Computed values

According to r²SCAN+D3(BJ)-ATM, the (001) face of orthorhombic BaInSb [Pnma, #62] (9.9 Å slab) has a surface energy γ of 0.6 J/m².

At the RS-DDH level, orthorhombic In$_{4}$AlP$_{2}$As$_{3}$ [Imm2, #44] shows a calculated largest gap near E$_{F}$ of 0.908 eV and a calculated highest occupied to lowest unoccupied eigenvalue gap of 0.908 eV.

According to HSE, O-site P (2-fold site) in InSeO3F [P21/m, #11] (substituted fraction x = 1/12) has a cell length a of 4.279 Å, a unit-cell edge length b of 6.826 Å, a cell length c of 6.521 Å, a d$_{avg}$ (doped site to nearest atom) of 2.250 Å and a relative change in volume per atom of 5.180 %.

At the MACE-MPA-0 (machine-learned potential) level, triclinic La$_{5}$YNi$_{4}$Au$_{4}$ [P$\bar{1}$, #2] shows a ΔH$_{f}$ of -0.6 eV/atom.

According to HSE, Li substituting for Pd (14-fold site) in Sc4IrPd3 [P4/mmm] (1 in 12) has a DOS near E$_{F}$ (about ±0.4 eV) of 0.460 states/eV per atom.

According to BEEF-vdW, MoPt7N16 [P-1] (far pair) (remark: doubtful: the moment doesn't fit the electron count, so bands are partly filled on this k-mesh) has a total spin magnetic moment of the cell of 4.583 Bohr magnetons and a highest spin moment of any atom of 1.983 Bohr magnetons.

At the r²SCAN level, the (0001) face of rhombohedral Mg$_{4}$PdZn$_{2}$ [R$\bar{3}$m, #166] (7.2 Å slab) shows a nearest-neighbor distance averaged over all atoms of 2.729 Å, a film thickness measured between the outermost atomic centers of 5.385 Å and a minimum atomic pair distance r$_{min}$ of 2.692 Å.

According to PET-OMAD-S (machine-learned potential), tetragonal Y$_{2}$Sc$_{3}$ [I4/mmm, #139] (remark: without LO-TO splitting) has a top zone-centre optical mode of 186 cm⁻¹.

At the HSE12s+SOC level, the (001) surface of IrBiSe [P213] (6.3 Å film) shows a calculated smallest valence-to-conduction band gap at the same k-point of 0.717 eV.

According to DFT-LDA, the (110) surface of YSc2Ni3 [P4/mmm] (6.8 Å film) has a work function φ of 3.6 eV.

At the r²SCAN-L level, the neutral oxygen vacancy ($\mathrm{V_{O}}$) (next to 2 Cu and 1 Hf) in orthorhombic CuInHfO$_{4}$ [Pmc2$_{1}$, #26] (supercell of 28 atoms) shows a DOS near E$_{F}$ (about ±0.4 eV) of 0.190 states/eV per atom.

At the GGA-PBEsol level, a (110) film of YPtPdIn (about 12 Å thick) shows a DOS near E$_{F}$ (about ±0.2 eV) of 0.541 states/eV per atom.